Computed values

SiO2 (amorphous, surface OH: 4.1 nm⁻²), band of the Si-O stretch of OH bonded to Si (mixed with the bend of OH bonded to Si; motion of the slab's own bonds; one mode per cell) at the reacting site after the step O-H* + SiH2I2 → O-SiH2I* + HI, simulation cell of 1.5 nm² / rev-vdW-DF2 (remark: one small patch, and a learned potential made the glass; the product may have lower forms) / average length of the stretching bonds 1.643 Å
otherwise H-terminated Ge(110), band of the Ge-H stretch of GeH bonded to three Ge (one mode per cell) at the reacting site before the step PH3(g) → PH2* + H* (at two bonded surface atoms (bare Ge and bare Ge)), simulation cell of 1.4 nm² / r²SCAN+rVV10 / average length of the stretching bonds 1.550 Å / k∥ (Cartesian, interatomic, along the bond) 14.3 eV/Å²
otherwise H-covered Si(110), band of the Ge-H stretch of GeH3 bonded to Ge (one mode per cell) at the reacting site before the step GeH3* → GeH* + H2(g) (at two bonded surface atoms (Ge-GeH3 and Ge-H)), 1.3 nm² cell / DFT (PBEsol) / average length of the stretching bonds 1.533 Å
clean Si0.5Ge0.5(001)-2×1, band of the symmetric Si-H stretch of SiH3 bonded to Si (one mode per cell) at the reacting site after the step SiH4(g) → SiH3* + H* (at the two atoms of one dimer (bare Si and bare Si)), simulation cell of 2.5 nm² / DFT (PBEsol) (remark: the product may have lower forms) / average length of the stretching bonds 1.501 Å
hydroxyl-terminated α-Al2O3(0001) (15.3 μ-OH/nm²), band of the O-H stretch of weakly hydrogen-bonded OH bonded to two Al (one mode per cell) at the reacting site before the step O-HfCl3* + H2O → O-HfCl2(OH)* + HCl (earlier: HfCl4 binds at O-H and loses Cl as HCl), simulation cell of 1.4 nm² / r²SCAN+rVV10 / average length of the stretching bonds 0.963 Å / k∥ (Cartesian, interatomic, along the bond) 47.8 eV/Å² / H···Cl hydrogen-bond length 2.35 Å
β-Si3N4(0001) with 6.0 NH2 and 6.0 NH per nm², band of the free N-H stretch of hydrogen-bonded NH2 bonded to Hf and Si (one mode per cell) at the reacting site after the step N-HfCl3* + NH3 → N-HfCl2(NH2)* + HCl (earlier: HfCl4 binds at N-H and loses Cl as HCl), 1.5 nm² cell / r²SCAN+rVV10 (remark: the product may have lower forms) / average length of the stretching bonds 1.019 Å / k∥ (Cartesian, interatomic, along the bond) 39.0 eV/Å²
(-111)-oriented monoclinic HfO2 with a bare surface, band of the C-H stretch of CH3 bonded to N (the highest in wavenumber of 3 such; one mode per cell) at the reacting site after the step SiMe3(NMe2) → SiMe3* + NMe2*, simulation cell of 1.3 nm² / DFT (PBEsol) (remark: the product may have lower forms) / average length of the stretching bonds 1.098 Å
4H-SiC(0001), with one OH on each top Si atom, band of the symmetric C-H stretch of CH3 bonded to Si (3 modes per cell) at the reacting site after the step O-H* + SiMe3(NMe2) → O-SiMe3* + HNMe2, 1.0 nm² cell / rev-vdW-DF2 (remark: an idealized termination; the product may have lower forms) / average length of the stretching bonds 1.103 Å